Computed values

Crystal	Symmetry	System	Method	Remark	Result
orthorhombic Hf₃Ga₅	Pmmm, No. 47	-	HSE12	-	density of states N(E) averaged over approximately EF ± 0.2 eV 0.342 states/eV per atom
cubic RhIn₂	Fm-3m, No. 225	-	DFT (r2SCAN)	-	density of states N(E) averaged over approximately EF ± 0.2 eV 0.492 states/eV per atom; mean Fermi velocity ⟨vF⟩ 8.926 10⁵ m/s
monoclinic La₂Rh₂Ag	P2/m, No. 10	-1.2% biaxial strain in the (001) plane	BEEF-vdW	-	density of states N(E) averaged over approximately EF ± 0.2 eV 0.562 states/eV per atom
TaIr2Ga	I4/mmm	-	LAK	-	density of states N(E) averaged over approximately EF ± 0.2 eV 0.132 states/eV per atom
tetragonal Zr₂As	I4/mmm, No. 139	-	hybrid DFT (HSE06)	-	density of states N(E) averaged over approximately EF ± 0.2 eV 0.490 states/eV per atom
TaSnSe2	P-6m2	-2.25% uniaxial strain along [1-100]	DFT (PBEsol)	-	density of states N(E) averaged over approximately EF ± 0.2 eV 0.387 states/eV per atom; mean Fermi velocity ⟨vF⟩ 5.189 10⁵ m/s; elastic strain energy 4.562 meV per atom; uniaxial stress (+ tensile, − compressive) -2.927 GPa
trigonal diindium selenide	P-3m1, No. 164	-1.5% biaxial strain in the (11-20) plane, other dimensions held	optB86b-vdW	-	density of states N(E) averaged over approximately EF ± 0.2 eV 0.303 states/eV per atom; mean Fermi velocity ⟨vF⟩ 8.444 10⁵ m/s; elastic strain energy 3.175 meV per atom; mean biaxial stress (tension positive) -1.232 GPa
trigonal Sn₄Si₃C	P3m1, No. 156	-	DFT (LDA)	-	density of states N(E) averaged over approximately EF ± 0.2 eV 0.145 states/eV per atom
trigonal TiMo₃CN₃	P3m1, No. 156	-	r2SCAN+SOC	doubtful: the average over energy may be far from the value at the Fermi level itself, and can even change the other way	density of states N(E) averaged over approximately EF ± 0.2 eV 0.410 states/eV per atom
orthorhombic W₃NbC₂N₂	Pmm2, No. 25	on the lattice of Ta3NbC2N2	r2SCAN-L	-	density of states N(E) averaged over approximately EF ± 0.2 eV 0.302 states/eV per atom
tetragonal Au₃Cd₂	I4/mmm, No. 139	on the lattice of Au3Ag2	r2SCAN+SOC	-	density of states N(E) averaged over approximately EF ± 0.2 eV 0.278 states/eV per atom
orthorhombic CoRh	Amm2, No. 38	on the lattice of FeCo	OFR2	-	density of states N(E) averaged over approximately EF ± 0.2 eV 1.343 states/eV per atom; electron spin polarization in an energy window around EF 20.99 %; maximum site-projected spin moment 1.109 Bohr magnetons
HfRuRhGa	F-43m	+4.5% biaxial strain in the (001) plane, other dimensions held	SCAN	-	density of states N(E) averaged over approximately EF ± 0.2 eV 0.123 states/eV per atom; elastic strain energy 87.74 meV per atom; mean biaxial stress (tension positive) 19.05 GPa
LaPdSi	P-6m2	+1.2% uniaxial strain along [1-100]	AM05	-	density of states N(E) averaged over approximately EF ± 0.2 eV 0.818 states/eV per atom; mean Fermi velocity ⟨vF⟩ 3.559 10⁵ m/s; elastic strain energy 0.799 meV per atom; uniaxial stress (+ tensile, − compressive) 0.842 GPa
CaMgSb	I4/mmm	-	optB88-vdW	-	density of states N(E) averaged over approximately EF ± 0.2 eV 0.214 states/eV per atom
tetragonal CdNiSnSe₄	I-4, No. 82	-	DFT (r2SCAN)	not the ground state; doubtful: the run may have ended in a false, metastable or unconverged electronic or spin state	density of states N(E) averaged over approximately EF ± 0.2 eV 0.532 states/eV per atom; electron spin polarization in an energy window around EF -99.80 %
L11 PdPt	-	-	HISS	-	density of states N(E) averaged over approximately EF ± 0.2 eV 1.033 states/eV per atom; mean Fermi velocity ⟨vF⟩ 5.147 10⁵ m/s
tetragonal Nb₄N₅	I4/m, No. 87	-0.8% biaxial strain in the (001) plane	hybrid DFT (HSE06)	-	density of states N(E) averaged over approximately EF ± 0.2 eV 0.145 states/eV per atom; elastic strain energy 2.929 meV per atom; mean biaxial stress (tension positive) -5.468 GPa
tetragonal HfIr₂In	I4/mmm, No. 139	-	hybrid DFT (HSE06)	-	density of states N(E) averaged over approximately EF ± 0.2 eV 0.181 states/eV per atom; mean Fermi velocity ⟨vF⟩ 10.68 10⁵ m/s
trigonal Sc₂N	P-3m1, No. 164	on the lattice of Sc2O	LAK	-	density of states N(E) averaged over approximately EF ± 0.2 eV 0.861 states/eV per atom; mean Fermi velocity ⟨vF⟩ 2.556 10⁵ m/s
cubic RuPtP	F-43m, No. 216	-	DFT (PBEsol)	-	density of states N(E) averaged over approximately EF ± 0.2 eV 0.341 states/eV per atom; mean Fermi velocity ⟨vF⟩ 8.483 10⁵ m/s; G_Hill 101.3 GPa; aggregate Young's modulus Y (VRH) 269.2 GPa; C11 536.9 GPa; C12 125.2 GPa
hexagonal dicobalt silicide	P-62m, No. 189	-	PBEsol+SOC	-	density of states N(E) averaged over approximately EF ± 0.2 eV 0.895 states/eV per atom; maximum site-projected spin moment 1.062 Bohr magnetons; maximum on-site orbital magnetic moment (absolute value) 0.059 Bohr magnetons
tetragonal Sc₂Au₄Cu₂B	I4/mmm, No. 139	-	r2SCAN+SOC	-	density of states N(E) averaged over approximately EF ± 0.2 eV 0.428 states/eV per atom
tetragonal ScHfAu₂	I4/mmm, No. 139	on the lattice of ScHfIr2	DFT (LDA)	-	density of states N(E) averaged over approximately EF ± 0.2 eV 0.923 states/eV per atom; mean Fermi velocity ⟨vF⟩ 4.528 10⁵ m/s
orthorhombic Sr₂Pd₂Ag	Immm, No. 71	+1.5% shear strain between [010] and [100]	hybrid DFT (HSE06)	-	density of states N(E) averaged over approximately EF ± 0.2 eV 0.270 states/eV per atom; elastic strain energy 0.587 meV per atom; shearing stress (τ) 0.502 GPa
ThCr2Si2-type SrRh₂As₂	-	-	DFT (r2SCAN)	-	density of states N(E) averaged over approximately EF ± 0.2 eV 0.621 states/eV per atom; G_Hill 34.05 GPa; aggregate Young's modulus Y (VRH) 90.21 GPa; C11 158.1 GPa; C12 64.77 GPa; C13 64.19 GPa
tetragonal V₇W	I4/mmm, No. 139	-	hybrid DFT (HSE06)	-	density of states N(E) averaged over approximately EF ± 0.2 eV 1.161 states/eV per atom
rhombohedral CoNi₂Al	R-3m, No. 166	-	r2SCAN+rVV10	-	density of states N(E) averaged over approximately EF ± 0.2 eV 0.829 states/eV per atom; mean Fermi velocity ⟨vF⟩ 3.218 10⁵ m/s; electron spin polarization in an energy window around EF -59.76 %; maximum site-projected spin moment 2.011 Bohr magnetons
tetragonal Mg₄CuGa	I422, No. 97	-	DFT (r2SCAN)	-	density of states N(E) averaged over approximately EF ± 0.2 eV 0.360 states/eV per atom; unscreened plasma energy averaged over polarisation directions 6.378 eV; ħω_p,ab 6.373 eV; ħω_p,c 6.389 eV; product of resistivity and electron mean free path, averaged over directions 11.59 10⁻¹⁶ Ω m²; ab-plane ρ × λ 11.24 10⁻¹⁶ Ω m²
tetragonal TiHf₂CN₂	I4mm, No. 107	on the lattice of TiNb2CN2	DFT (LDA)	-	density of states N(E) averaged over approximately EF ± 0.2 eV 0.294 states/eV per atom
tetragonal Zr₄Al	I4/m, No. 87	-	r2SCAN+D3(BJ)	-	density of states N(E) averaged over approximately EF ± 0.2 eV 1.168 states/eV per atom
tetragonal AgGa₂Ge	P4/mmm, No. 123	-	hybrid DFT (HSE06)	doubtful: the k-mesh, or the interpolation on it, may be too coarse	density of states N(E) averaged over approximately EF ± 0.2 eV 0.363 states/eV per atom; mean Fermi velocity ⟨vF⟩ 11.24 10⁵ m/s